When CrMn2O5 [P2/c] is calculated with r2SCAN+U, the elastic constant (C11) is 302 GPa, the elastic constant (C12) is 127 GPa, the elastic constant (C13) is 116 GPa, the elastic constant (C22) is 390 GPa, the elastic constant (C23) is 138 GPa and the elastic constant (C33) is 335 GPa.
We ran r2SCAN meta-GGA on AlCuMgCa [C2/m] and found that its volume is 21 Å³ per atom.
We ran r2SCAN meta-GGA on CaAu8Ga2 [C2/m] and found that its reflectance (450 nm) is 69 %, its reflectance (550 nm) is 72 %, its reflectance (633 nm) is 73 % and its reflectance (650 nm) is 73 %.
We ran r2SCAN meta-GGA on Y2MgPtO6 [R3] and found that its mean Bader basin volume (Y) is 12.7 Å³, its mean Bader basin volume (Mg) is 4.5 Å³, its mean Bader basin volume (Pt) is 12.4 Å³ and its mean Bader basin volume (O) is 12.8 Å³.
When AuIr2CoLa6 [R3] is calculated with r2SCAN meta-GGA, the absorption of a small sphere in water (400 to 700 nm) is 17 μm²/μm³ and the absorption of a small sphere in water (700 to 1350 nm) is 5.9 μm²/μm³.
We ran r2SCAN meta-GGA on AlBa3N3 [P63/m] and found that its computed least direct gap is 0.65 eV.
We ran r2SCAN meta-GGA on In2PtTi [Cmcm] and found that its field gradient Vzz (Ti) is -2.52 ×10²¹ V/m², its field gradient's asymmetry (Ti) is 0.16, its quadrupole coupling size (Ti) is 15.1 MHz, its highest NQR line (Ti) is 3.22 MHz, its field gradient Vzz (In) is 10.1 ×10²¹ V/m² and its field gradient's asymmetry (In) is 0.75.
We ran r2SCAN meta-GGA on ULa6O12 [R-3] and found that its electrons per atom (filled shells, U 5f) is 2.4, its band centre from the valence band top (filled shells, U 5f) is -1.73 eV, its electrons per atom (filled shells, O 2p) is 4.7 and its band centre from the valence band top (filled shells, O 2p) is -1.43 eV.